Computed values

| Crystal | Space group | System | Method | Result |
|---|---|---|---|---|
| MoTaS$_{4}$ | - | two-dimensional crystal, biaxial strain ε$_{∥}$ = +1.5% | PET-OMat-S (machine-learned potential) | strain energy 6.241 meV atom⁻¹; mean in-plane 2D stress (positive = tensile) 2.042 N/m |
| Zn$_{5}$MgO$_{6}$ | P31m | -1% (10$\bar{1}$0) biaxial strain | GGA-PBE | strain energy 1.429 meV atom⁻¹; avg. in-plane stress (+ = tension) -1.728 GPa |
| Sr3Ca3Au2Hg2 | Amm2 | +1% biaxial strain in the (001) plane | GGA-PBEsol | strain energy 1.092 meV atom⁻¹; avg. in-plane stress (+ = tension) 0.593 GPa |
| MoReS4 | - | sheet, -1.6% biaxial strain in its plane | GGA-PBE | strain energy 5.269 meV atom⁻¹; mean in-plane 2D stress (positive = tensile) -1.865 N/m |
| ordered Ge$_{0.5}$Si$_{0.5}$O$_{2}$ | I4$_{1}$md | [110] axis strained uniaxially by -0.5% | MACE-MPA-0 (machine-learned potential) | strain energy 0.162 meV atom⁻¹; axial stress under uniaxial loading (tensile positive) -1.165 GPa |
| NbNaCl$_{6}$ | - | two-dimensional crystal, biaxial strain ε$_{∥}$ = -3% | r2SCAN+D3(BJ)-ATM | strain energy 3.500 meV atom⁻¹; mean in-plane 2D stress (positive = tensile) -0.747 N/m |
| ordered GaP$_{0.4}$As$_{0.6}$ | I$\bar{4}$m2 | uniaxial ε_[100] = +1%, ε$_{⊥}$ = 0 | GFN1-xTB (tight binding) | strain energy 0.765 meV atom⁻¹; axial stress under uniaxial loading (tensile positive) 1.060 GPa |
| Hg$_{3}$STe$_{2}$ | P3m1 | [0001] axis strained uniaxially by -0.75% | DFT-LDA | strain energy 0.338 meV atom⁻¹; axial stress under uniaxial loading (tensile positive) -0.446 GPa |